{"compound": "non-crystalline Ga-Zn oxide of metal composition Ga:Zn = 1:2", "system": "Ga atom (bonded to 4 O at 1.85 to 1.88 Å), quenched, defect-free, sample ID 7", "method": "HSE06 on r²SCAN geometries", "remark": "such values missed their lab check; a learned potential made the glass", "⁷¹Ga NMR quadrupolar coupling parameter C_Q [MHz]": 11.6}
{"compound": "otherwise H-passivated Si(110) surface", "system": "reaction GeH4(g) → GeH3* + H* (dissociative adsorption) at two top atoms that face each other across a trough (bare Si and bare Si), surface supercell of 1.25 nm²", "method": "r²SCAN+rVV10", "new Ge-Si bond length in the product [Å]": 2.39, "new H-Si bond length in the product [Å]": 1.49}
{"compound": "the product complex of the gas-phase protolysis Ni(acac)2 + HI → Ni(acac)I + Hacac", "system": "triplet; Hacac: acetylacetone (enol), acac: acetylacetonate", "method": "ωB97X-D3(BJ)", "remark": "a ground state's spin is unsure", "relative entropy at 298 K and 1 bar (vs. separated reactants) [J/(mol K)]": -139.1}
{"compound": "amorphous InGaZnO_x (In/Ga/Zn molar ratio 1/3/6)", "system": "O atom (bonded to 4 Zn; 2.82 Å from the defect) at an O vacancy with one H 3.7 Å away (charge -1; as H on metal; the missing O was bonded to 1 Ga and 3 Zn; the metals nearest to the vacant site are Ga at 1.3 Å, Ga at 1.7 Å, Zn at 2.3 Å, Zn at 3.3 Å and Zn at 3.4 Å)", "method": "HSE06 on r²SCAN geometries", "remark": "such values missed their lab check; a learned potential made the glass; metals trap two of the electrons, and in HSE06 such forms are almost never as stable as charge +1", "¹⁷O quadrupolar coupling constant C_Q [MHz]": 1.67}
{"compound": "AlN(0001) with three OH and one H2O per four outermost Al atoms, one on each", "system": "Si atom (in ClH2Si; bonded to 2 H and Cl, and to O of the surface) of reacted SiH2Cl2 (split into ClH2Si (on O) and Cl (with no bond to the surface)), adsorption density 1.00 nm⁻²", "method": "r²SCAN+rVV10", "remark": "the slab has an unscreened polarization field; the surface is metastable, as it has a lower form; other products may be lower", "silicon–hydrogen bond length [Å]": 1.47, "silicon–chlorine bond length [Å]": 2.12, "Si(adsorbate)-O(surface) bond distance [Å]": 1.60, "height relative to the topmost heavy atom of the surface before adsorption [Å]": 1.6}
{"compound": "gaseous AsOBr2", "system": "name: dibromooxoarsenic", "method": "binary-encounter-Bethe (BEB) theory on G0W0 levels//ωB97X-D3(BJ)", "remark": "this method missed its lab check", "σ_max (total electron-impact ionization) [Å²]": 13.1}
{"compound": "Rh_2/C54-TiSi2(001) (bare)", "system": "lowest-energy structure found, surface reactions included", "method": "r²SCAN+rVV10", "remark": "may include a change of the surface itself; it reacts with the surface, and a lower structure may well be missing; the thin slab distorts; the surface is metastable, as it has a lower form", "shortest Rh-Rh bond length in the cluster [Å]": 2.72, "cluster charge by Bader (QTAIM) partitioning [e]": -3.04, "adhesion energy of the cluster to the support, without cluster relaxation energy (positive = attractive) [eV]": 13.55}
{"compound": "amorphous InGaZnO_x (In/Ga/Zn molar ratio 2/1/1)", "system": "O atom (bonded to 1 In, 1 Ga and 2 Zn; 2.85 Å from the defect) at an O vacancy with one H 2.6 Å away (charge -1; as H on metal; the missing O was bonded to 2 In and 2 Zn; the metals nearest to the vacant site are Zn at 1.6 Å, In at 1.9 Å, In at 2.1 Å, Zn at 2.5 Å and Zn at 3.5 Å)", "method": "HSE06 on r²SCAN geometries", "remark": "such values missed their lab check; a learned potential made the glass; metals trap two of the electrons, and in HSE06 such forms are almost never as stable as charge +1", "¹⁷O quadrupolar coupling constant C_Q [MHz]": 3.25}
{"compound": "amorphous In-Ga-Zn oxide (In:Ga:Zn = 3:2:1)", "system": "In atom (with a share of the trapped electrons; neighbours O at 2.27, 2.29, 2.31 and 2.42 Å; nearest metal Ga at 2.85 Å; 1.67 Å from the defect) at an O vacancy holding one H (charge -1; as H on metal; the missing O was bonded to 1 In, 1 Ga and 1 Zn; nearest metals In at 1.7 Å, Ga at 1.8 Å, Ga at 2.7 Å, Ga at 3.1 Å and In at 3.7 Å)", "method": "r²SCAN ΔSCF", "remark": "not checked against measurements; a learned potential made the glass; metals trap two of the electrons, and in HSE06 such forms are almost never as stable as charge +1; includes a lasting rearrangement of the glass; without the cell's charged background, about 0.2 eV higher per unit of positive charge", "In 3d XPS binding energy shift vs. the mean over In atoms in the defect-free film [eV]": -0.14}
{"compound": "β-gallium oxide", "system": "Sn_Ga-Ca_Ga complex, charge state +1, total spin 1/2, Ga sites with CN = 6 (avg. Ga–O 2.00 Å) and CN = 6 (avg. 2.00 Å), point group ≈ C1", "method": "PBEsol on HSE06 geometries", "spin population summed over all Ca atoms [electrons]": 0.00, "spin population summed over all Ga atoms [electrons]": -0.01, "spin population summed over all O atoms [electrons]": 1.01, "spin population summed over all Sn atoms [electrons]": 0.00}
{"compound": "gas-phase ion-pair formation e⁻ + Mg(NH2)(NEt2) → Mg(NEt2)⁺ (rearranged) + NH2⁻ + e⁻", "method": "CCSD(T)//ωB97X-D3(BJ)", "remark": "not checked against measurements", "thermochemical threshold at 0 K [eV]": 9.49}
{"compound": "reaction AlCpI* → Al(Cp)* + I* on Al/Cu-terminated η2-CuAl(001) (axes b < c < a)", "method": "harmonic transition-state theory on rev-vdW-DF2", "remark": "this method missed its lab check on barriers", "log10 of the reverse rate constant in s⁻¹ at 300 °C, per site at unit coverages": 8.6}
{"compound": "m-hafnium oxide", "system": "Ta_Hf-Sc_Hf complex, charge -1, spin 1/2, about C1 symmetry, nucleus: O with 3 Hf at 2.13 to 2.25 Å and 1 Ta at 2.18 Å, 2.18 Å from the atom with the most spin", "method": "PBEsol on HSE06 geometries", "remark": "the sign means little, as η is near 1", "e²qQ/h for ¹⁷O [MHz]": 0.95}
{"compound": "the reactant complex of the gas-phase protolysis RhCl(CO)2 + CH3SH → Rh(CH3S)(CO)2 + HCl", "system": "singlet", "method": "PW6B95-D3(BJ)//ωB97X-D3(BJ)", "remark": "not checked against measurements", "H − H(separated reactants) at 298 K [kJ mol⁻¹]": -128.3}
{"compound": "alpha-TeO2", "space_group": "P41212", "system": "Li on Te's site", "method": "hybrid DFT (HSE06)", "remark": "this charge state isn't settled", "shortest Li–O bond length, q = -1 [Å]": 1.88, "off-centre displacement of the Li atom at charge -1 [Å]": 0.33, "shortest Li–O bond length, q = -3 [Å]": 1.90, "off-centre displacement of the Li atom at charge -3 [Å]": 0.33}
{"compound": "HCOOH* → COOH* + H* on EtCp-precovered Ru(10-15) (1.8 EtCp/nm²)", "system": "A = 1.69 nm²", "method": "harmonic transition-state theory on RPBE//rev-vdW-DF2", "remark": "the saddle is mainly another motion than the bond's breaking", "log10 of the reverse rate constant in s⁻¹ at 300 °C, per site at unit coverages": 5.1}